Computed values

| Formula | Symmetry | System | Theory | Remark | Result |
|---|---|---|---|---|---|
| gaseous SiMe(NH2)⁺ | - | doublet, cation of: amido(methyl)silicon | ωB97X-D3(BJ) | - | R_Si–C 1.848 Å; R_Si–N 1.649 Å; C–Si–N angle 120 degrees |
| SiF₄ + AlH(CH₃)₂ → SiHF₃ + Al(CH₃)₂F ligand-exchange transition state in the gas phase | - | 2-step reaction in the singlet state, step 2 | ωB97X-D3(BJ) | - | unsigned imaginary frequency ν_i 83 cm⁻¹; silicon–aluminum interatomic distance for the additional bond joining the reactants 2.73 Å; Mayer bond order (MBO) of the additional Si–Al bond linking the reactants 0.18; Hirshfeld charge of the first reactant fragment -0.16 e |
| aqueous cleavage of the Si-N bond of Si(SiH3)(NH2)2-NHSiH3 (a cluster model of silicon-rich nitride) by water | - | 3 additional explicit water molecules, pure water, associative mechanism | ωB97M-V/SMD//B3LYP-D4 | this method missed its lab check | E_elec(RC) rel. to isolated reactants -34.6 kJ/mol; relative electronic energy of TS1 (Si–O bond forming, separated reactants = 0) 20.2 kJ/mol; E_el(INT1, adduct) − E_el(separated reactants) -71.0 kJ/mol; ΔE_elec of the H-transfer transition state TS2 vs. separated reactants -22.2 kJ/mol; electronic energy of the adduct intermediate IM2 with respect to the separated reactants -29.7 kJ/mol; TS3 electronic energy (H transfer, vs. free reactants) -25.8 kJ/mol |
| 4-formula-unit SrTiO₃ perovskite supercell with 1 Zr substituted for Ti | - | epitaxial (001) film, +2% misfit strain, single-domain P1 phase, pseudocubic frame with a ≤ b, at 0 K and constant strain | r2SCAN+rVV10 with PBEsol's Born charges and ε∞ | this method missed its lab check; for one orientation of the dopants; the cell is polar, so this may be a frozen ferroelectric's response; omits the quantum motion that keeps real SrTiO3 non-polar | ⟨ε_s⟩ 63.2; static k value in the film thickness direction 73.7; total (electronic + ionic) dielectric constant along a 56.3; ε_b(0) 59.6; static dielectric constant along c 73.8 |
| gas-phase ion-pair process e⁻ + SnF(OH) → SnF⁺ + OH⁻ + e⁻ | - | - | CCSD(T)//ωB97X-D3(BJ) | not checked against measurements | thermochemical threshold E_th(0 K) 9.63 eV |
| bare Au(111) | - | ordered monolayer of the carboxylic acid C9H18O2 (R-COOH → RCOO* + ½ H2, R = octyl), 3.92 molecules per nm², 2 per cell | rev-vdW-DF2 | not checked against measurements; without the herringbone reconstruction | average reaction energy per adsorbate (uncoated surface and gas as reference, negative = favourable) -0.32 eV; monolayer formation energy per unit area from the uncoated surface and the gas (negative if favourable) -1.3 eV/nm²; Φ_bare 5.49 eV |
| diamond cubic Si | Fd-3m | B on Si's site next to Sb on Si's site, charge 0, atom: Si with 3 Si at 2.34 to 2.35 Å and 1 Sb at 2.58 Å, 2.6 Å from the defect | r2SCAN ΔSCF | such values missed their lab check; one k-point can split like atoms by about 0.3 eV; the frozen core may make Si's shifts 10 to 20% too large | Si 2p core-level shift relative to the perfect crystal 0.25 eV; initial-state Si 2p binding-energy shift with respect to the pristine crystal 0.31 eV; final-state contribution to the Si 2p core-level shift relative to the perfect crystal -0.06 eV |
| O₂/r-TiO₂(110) (clean) | - | adsorbed without dissociation, 0.87/nm² | r2SCAN+rVV10 | not checked against measurements; depends on the slab's thickness | adsorption energy E_ads (negative = exothermic) -0.28 eV |
| transition state of the gas-phase ligand exchange HfCl4 + SiH3N(CH3)2 → Hf(N(CH3)2)Cl3 + SiH3Cl | - | via the spin-singlet route | ωB97X-D3(BJ) | - | unsigned imaginary frequency ν_i 105 cm⁻¹; Hirshfeld charge of the first reactant fragment -0.04 e |
| gas-phase dissociative ionization e⁻ + ZnEt(NCO) → ZnEt⁺ + NCO + 2 e⁻ | - | - | CCSD(T)//ωB97X-D3(BJ) | not checked against measurements | thermochemical threshold E_th(0 K) 11.68 eV |
| electron-attachment-induced fragmentation of vapor-phase C₂Cl₄ into CCl₂CCl⁻ and neutral Cl | - | parent molecule: tetrachloroethylene | r2SCAN-D4//ωB97X-D3(BJ) | not checked against measurements | thermochemical threshold E_th(0 K) 1.24 eV |
| surface step CH₃C(CH)CHC(CH₃)CH₂O* + O* → CH₃C(C)CHC(CH₃)CH₂O* + OH* on the (101̄1) face of ruthenium | - | - | rev-vdW-DF2 | not checked against measurements | ΔE of reaction with adsorbates at infinite separation 0.09 eV |
| dissociative (e,2e) reaction of gas-phase OsCl leading to Cl⁺ and atomic Os | - | - | CCSD(T)//ωB97X-D3(BJ) | not checked against measurements; includes a large, rough spin-orbit shift | thermochemical threshold E_th(0 K) 16.28 eV |
| Si0.5Ge0.5(100)-(2×1), with one Cl on each dimer atom | - | etch step (*Ge)2SiCl2 + HCl(g) → (*Ge)SiCl3 + *GeH (HCl breaking the Si-Ge back bond; once the site has reacted with 1 Cl2), at the Si that starts bonded to Cl at 2.03, Cl at 2.09, Ge at 2.37 and Ge at 2.43 Å, whose 2.37 Å bond breaks, 1.22 nm² cell | rev-vdW-DF2//r2SCAN+rVV10 | not checked against measurements; includes the strain of a crowded layer; one random arrangement of the alloy; other bonds change too | relative energy of the product (separated reactants = 0) -0.04 eV |
| Si–Si bond breaking by F⁻ attack on SiH₂(OH)-Si(SiH₃)₃ in water (cluster model for Si) | - | microsolvated by 3 extra waters, 1 mol/L etchant, associative route | ωB97M-V/SMD//B3LYP-D4 | this method missed its lab check; B3LYP-D4 and ωB97M-V disagree, so the saddle may be misplaced | Gibbs free energy barrier at 25 °C (largest rise from the reactants or any preceding minimum) 43.0 kJ/mol; log10 of the pseudo-first-order Eyring rate constant per bond in s⁻¹ at 25 °C and 1 mol/L etchant 5.3; per-bond log_10(k_TST/L mol⁻¹ s⁻¹) at 25 °C in the dilute limit 5.3 |
| sapphire (aluminum(III) oxide) | - | substitutional Os on the Al site (Os(Al)), total magnetic moment 1 μB for q = -2 and 0 μB for q = -3 | r²SCAN | one charge is never the lowest (negative U); this method missed its lab check | (2-/3-) CTL above the VBM 6.21 eV; (2-/3-) CTL below the CBM 0.94 eV |
| bare W(110) | - | surface W atom (bonded to 10 W, and to C and Al of the adsorbate; 0.1 Å above the adsorbate-free surface's top heavy atom) beside reacted AlMe2Cl (split into C2H6Al (on W) and Cl (on W)), coverage 0.88 per nm² | RPBE ΔSCF on r2SCAN+rVV10 geometries | its lab check passed, but had no case like this; other products may be lower | binding energy of the W 4f7/2 photoemission line (zero at the Fermi level, calibrated using one measured line) 31.26 eV; W 4f7/2 binding energy shift relative to the substrate peak -0.13 eV |
| asymmetric 55.9° tilt grain boundary about [110], (-1 1 11)/(-7 7 5) in bcc Mo | - | - | r²SCAN | not checked against measurements | grain boundary energy (γ_gb) 2.1 J/m^2 |
| α-cristobalite SiO2(101) with 4.9 single silanols per nm² | - | etch step (*O)3SiBr + HCl(g) → (*O)3SiCl + HBr(g) (HCl replacing Br), 1.63 nm² cell | r2SCAN+rVV10 | charges from the smooth valence density | Bader charge of the reacting Si atom at the transition state 3.05 e; Bader charge of the reacting Br atom at the transition state -0.43 e; Bader charge of the reacting Cl atom at the transition state -0.54 e; Bader charge of the reacting H atom at the transition state 0.35 e |
| amorphous In-Ga-Zn-O (In:Ga:Zn = 10:1:1) | - | In atom (bonded to 5 O; 2.34 Å from the defect) at an O vacancy (charge +2; the missing O was bonded to 3 In; nearest metals In at 2.3 Å, In at 2.3 Å, In at 2.5 Å, In at 3.1 Å and In at 3.2 Å) | HSE06 on r2SCAN geometries | such values missed their lab check, which had only other elements; a learned potential made the glass | nuclear quadrupole interaction constant C_Q(¹¹⁵In) 134 MHz |
| Cu₂O(100) slab with 5.6 bridge-bonded OH per nm² (native Cu oxide model) | - | reaction O-H* + HfCl4 → O-HfCl3* + HCl at a full inhibitor layer of aniline (bound by aniline + OH* → C6H6N* + H2O; 4.2 per nm²), less one molecule per cell,, 10 Pa gas pressure, 1.43 nm² cell | transition-state theory on rev-vdW-DF2//r2SCAN+rVV10 | not checked against measurements; with estimated vibrations | log10 of the net rate per site in s⁻¹ at 150 °C, ignoring competing reactions 3.0; log10 of the net rate per site in s⁻¹ at 250 °C, ignoring competing reactions 2.4; log10 of the net rate per site in s⁻¹ at 350 °C, ignoring competing reactions 2.0 |
| hydroxylated m-HfO₂(1̄11) with 2.3 terminal and 2.3 bridging OH groups per nm² | - | band of the bend of OH bonded to two Hf (the 2nd highest in wavenumber of 5 such; one mode per cell) at the reacting site after the step O-H* + HfBr4 → O-HfBr3* + HBr, lateral cell size 1.3 nm² | r2SCAN+rVV10 | not checked against measurements; the product may have lower forms | surface-normal component of the infrared intensity per cell 16 km/mol |
| a shorted capacitor of wurtzite Al0.67Sc0.33N (0001) between Mo(110) electrodes | - | 8 cation planes thick, ordered alloy with zigzag chains of the rarer cation, bcc Mo strained to fit the film, abrupt single-domain model, with 1 N added for each outermost cation at its top interface, polarized away from the top interface | LDA on r2SCAN+rVV10 geometries | not checked against measurements; an electrode reconstructed | Δ(E_CBM − E_F) at the top interface relative to the stoichiometric termination 0.97 eV |
| cubic aluminium nitride | F4̄3m | 1/2[11̄0](111) slip, cut through the narrowly spaced double layer, i.e. the glide set | HSE06 on r2SCAN geometries | not checked against measurements | unstable stacking fault energy γ_usf with in-plane relaxation also allowed 2281 mJ/m² |